DFT results

Bi3InSn2Se8 in C2/m, Mg on In's site, in the growth that favours it most; r2SCAN+rVV10 with HSE06 band edges; formation energy with Fermi level in mid gap: 0.50 eV
Hf2NbSi2 in P4/mbm, (100) surface, ending in half a plane of Nb over Si; r2SCAN; work function: 4.0 eV